crystal & symmetry & case & method & volume [Å^3/atom] \\
\hline
tetragonal Ca$_{7}$As$_{3}$O$_{2}$ & I4/mmm & - & DFT (PBEsol) & 21.2 \\
TeI4 & I41/amd & +1.5% uniaxial strain along [001] & PET-MAD-S 1.6+D3(BJ) (machine-learned potential) & 42.3 \\